Formula; Symmetry; System; Theory; Remark; Result
4H-SiC; No. 186; pair made of C-site P and C-site F (P_{C}–F_{C}), 4H polytype, charge +2, on the C site with 4 Si at 1.89 Å, atom: P with 4 Si at 2.16 to 2.22 Å, part of the defect; r²SCAN ΔSCF; such values missed their lab check, which had only other elements; "P 2p core-level binding energy shift relative to substitutional P on the Si site in charge state +1 -2.57 eV; P 2p initial-state CLS vs. P_Si (q = +1) -2.37 eV; core-hole screening contribution to the P 2p binding-energy shift with respect to substitutional P_Si with charge +1 -0.20 eV"
Mo/Ir(111) (single adatom); -; -; r²SCAN+rVV10; -; "d(ad–Ir), shortest, most stable site 2.35 Å; height above the topmost atom of the clean surface at the most stable adsorption site 1.74 Å; atoms-in-molecules (AIM) charge at the lowest-energy site 0.83 e; unsigned Hirshfeld spin moment of the adatom in its ground-state adsorption site 0.00 μB; hcp−fcc hollow-site energy difference -0.222 eV"
PtAl; No. 198; unsupported nanowire of diameter 0.95 nm with its axis along [110], made, 34 atoms per unit cell, composition Al17Pt17; RPBE on rescaled r²SCAN geometries; partly reconstructed from the ideal cut; electronic density of states at the Fermi energy, N(EF) 0.256 states/(eV atom)
β-phase Ga2O3 (C2/m) doped on Ga sites to Sn/(Sn + Ga) = 1.67 at.% (6.3×10²⁰ Sn atoms/cm³); -; periodic neutral impurity centers of C1h symmetry, 6 O in the first coordination shell, pristine r2SCAN lattice vectors, non-SOC calculation; r²SCAN; the same calculation in HSE06 missed its lab check; "Burstein–Moss shift of the undoped host at the same electron concentration in the rigid-band approximation 0.845 eV; optical effective mass of the undoped host in the rigid-band approximation at the same electron concentration 0.390 m_0; unscreened free-carrier plasma energy from rigid filling of the undoped host's conduction bands to the same electron concentration 1.50 eV"